Simulation summary

## Ga2NiRhSr (space group I-4m2)
r2SCAN meta-GGA results
unit cell dimension a: 4.157 Å
cell length c: 10.79 Å

## CuLaO3 (space group R-3c)
r2SCAN meta-GGA results
unit cell dimension a: 5.487 Å
cell length c: 13.18 Å
experimental value: a = 5.499, c = 13.217 Å (trigonal)

## GeNdNi2Sb (space group P4/nmm)
DFT (PBEsol) results
unit cell dimension a: 4.212 Å
cell length c: 9.880 Å
volumetric mass density: 8.640 g/cm^3
average nearest-neighbor distance: 2.580 Å
average distance between Nd and its 17 nearest neighbours: 3.250 Å

## Co3Se4V (space group P-43m), As(Se) center, 12.5% As doping
r2SCAN meta-GGA results
unit cell dimension a: 5.291 Å
average distance from the dopant site to its 4 nearest neighbors: 2.330 Å
atomic volume change ΔΩ/Ω0: -0.423 %

## NNbO2Sr (space group Ima2)
r2SCAN meta-GGA results
unit cell dimension a: 7.997 Å
lattice constant b: 5.767 Å
cell length c: 5.832 Å

## As2Co2Mn (space group P-3m1)
r2SCAN meta-GGA results
unit cell dimension a: 3.830 Å
cell length c: 5.842 Å
volumetric mass density: 7.217 g/cm^3
average nearest-neighbor distance: 2.355 Å
average distance between Mn and its 6 nearest neighbours: 2.678 Å

## CaO8S2Sr (space group P-3m1), F(O) center (1-fold site), 1 out of 24
r2SCAN meta-GGA results
unit cell dimension a: 5.275 Å
cell length c: 7.423 Å
mean shortest interatomic distance from the doping site: 2.264 Å
atomic volume change ΔΩ/Ω0: 0.581 %

## LaSe2 (space group Immm)
r2SCAN meta-GGA results
unit cell dimension a: 4.356 Å
lattice constant b: 5.876 Å
cell length c: 13.95 Å
volumetric mass density: 5.522 g/cm^3
average nearest-neighbor distance: 2.757 Å
shortest interatomic distance: 2.383 Å

## BaZnP2O7 (space group P-1)
r2SCAN meta-GGA results
unit cell dimension a: 5.310 Å
lattice constant b: 7.363 Å
cell length c: 7.595 Å

## Cu2HgSnTe4 (space group I-42m), Co(Hg) center, 1 out of 4
r2SCAN meta-GGA results
unit cell dimension a: 6.240 Å
cell length c: 12.22 Å
average distance from the dopant site to its 4 nearest neighbors: 2.610 Å
atomic volume change ΔΩ/Ω0: -2.197 %

## CdHgTe5Zn3 (space group R3m)
HSE06 hybrid DFT results
unit cell dimension a: 4.458 Å
cell length c: 54.89 Å
volumetric mass density: 6.048 g/cm^3
average nearest-neighbor distance: 2.707 Å
shortest interatomic distance: 2.657 Å

## Ba3SrNb2O9 (space group P-3m1)
r2SCAN meta-GGA results
unit cell dimension a: 5.958 Å
cell length c: 7.646 Å

## Au2BiInSn (space group C2/m)
r2SCAN meta-GGA results
unit cell dimension a: 13.95 Å
lattice constant b: 4.454 Å
cell length c: 10.34 Å
volumetric mass density: 10.97 g/cm^3
average nearest-neighbor distance: 2.823 Å
β (conventional cell): 127.9 degrees

## Ag8Ga4Sr (space group C2/m)
r2SCAN meta-GGA results
unit cell dimension a: 10.84 Å
lattice constant b: 9.437 Å
cell length c: 5.339 Å

## S6TiZr2 (space group P-3m1)
r²SCAN+D3(BJ) results
unit cell dimension a: 3.596 Å
cell length c: 17.33 Å

## Heusler FeCo2Ge (space group Fm-3m), Rh substituting for Co, 1 in 16
r2SCAN meta-GGA results
unit cell dimension a: 5.730 Å
average distance from the dopant site to its 8 nearest neighbors: 2.534 Å
atomic volume change ΔΩ/Ω0: 1.435 %

## CoNi3Si8 (space group Fmmm), Sn substituting for Si, 1 in 16
r2SCAN meta-GGA results
unit cell dimension a: 7.647 Å
lattice constant b: 7.652 Å
cell length c: 10.82 Å
average distance from the dopant site to its 4 nearest neighbors: 2.446 Å
atomic volume change ΔΩ/Ω0: 3.566 %

## Ag3Cl17Cr3Rb6Se (space group P1)
r2SCAN meta-GGA results
remark: doubtful
unit cell dimension a: 7.096 Å
lattice constant b: 7.161 Å
cell length c: 17.59 Å

## As2GaIn5N4 (space group P1), P(As) center (next to 1 Ga and 3 In), 1 out of 4
r2SCAN meta-GGA results
unit cell dimension a: 3.706 Å
lattice constant b: 6.100 Å
cell length c: 9.900 Å
average distance from the dopant site to its 4 nearest neighbors: 2.439 Å
atomic volume change ΔΩ/Ω0: -0.908 %

## ordered Sn0.4Ge0.2Si0.4 (space group P1)
r2SCAN meta-GGA results
unit cell dimension a: 4.203 Å
lattice constant b: 5.946 Å
cell length c: 11.02 Å

## GeBi2Te4 (space group R-3m), Y substituting for Bi, 7.14% Y
r²SCAN+rVV10 results
unit cell dimension a: 4.335 Å
cell length c: 41.98 Å
average distance from the dopant site to its 6 nearest neighbors: 3.093 Å
atomic volume change ΔΩ/Ω0: 0.119 %

## Sc2InAlC (space group P4/mmm), Zn substituting for In, 25% Zn
r2SCAN meta-GGA results
unit cell dimension a: 4.597 Å
cell length c: 3.969 Å
average distance from the dopant site to its 12 nearest neighbors: 3.072 Å
atomic volume change ΔΩ/Ω0: -1.347 %

## LaAg2Zn2, (100) film, about 8 Å thick (on the ordered crystal's own axes)
DFT (PBEsol) results
unit cell dimension a: 4.262 Å
lattice constant b: 11.05 Å
average nearest-neighbor distance: 2.659 Å
thickness d from the bottommost to the topmost atom: 6.506 Å

## Ca2Mg3Zn (space group R-3m)
r2SCAN meta-GGA results
unit cell dimension a: 6.061 Å
cell length c: 14.64 Å

## CoGeMn2 (space group P4/mmm), As(Ge) center, 1 out of 8
DFT (PBEsol) results
unit cell dimension a: 3.572 Å
cell length c: 3.618 Å
average distance from the dopant site to its 12 nearest neighbors: 2.539 Å
atomic volume change ΔΩ/Ω0: -0.098 %

## hexagonal KLiO4S, N(O) center (2-fold site), 1 out of 24
r2SCAN meta-GGA results
unit cell dimension a: 5.113 Å
cell length c: 8.764 Å
mean shortest interatomic distance from the doping site: 1.541 Å
atomic volume change ΔΩ/Ω0: 0.738 %

## Pt4CuSn (space group C2/m)
r2SCAN meta-GGA results
unit cell dimension a: 4.507 Å
lattice constant b: 9.526 Å
cell length c: 4.468 Å
volumetric mass density: 17.10 g/cm^3
average nearest-neighbor distance: 2.699 Å
β (conventional cell): 102.9 degrees

## Ca3Ga3Ge2Rh (space group P-62m)
r2SCAN meta-GGA results
unit cell dimension a: 6.900 Å
cell length c: 4.367 Å

## AgBiCu4 (space group F-43m)
r2SCAN meta-GGA results
unit cell dimension a: 7.119 Å

## Au2CaGa2Zn2 (space group R-3m)
r2SCAN meta-GGA results
unit cell dimension a: 4.370 Å
cell length c: 24.43 Å

## Ba3MgSe8Y3 (space group R-3m), P(Se) center (6-fold site), 1 out of 16
r2SCAN meta-GGA results
unit cell dimension a: 8.399 Å
cell length c: 22.34 Å
average distance from the dopant site to its 6 nearest neighbors: 2.986 Å
atomic volume change ΔΩ/Ω0: 0.113 %

## AgCd2GaSe4 (space group I-42m), Sb(Se) center, 1 out of 16
r2SCAN meta-GGA results
unit cell dimension a: 6.110 Å
cell length c: 11.65 Å
average distance from the dopant site to its 4 nearest neighbors: 2.713 Å
atomic volume change ΔΩ/Ω0: 1.262 %